Calculated properties

Ga3 H1 O5 Sc1 (space group C2/m)
functional: HSE06
E_form: -2.02 eV/atom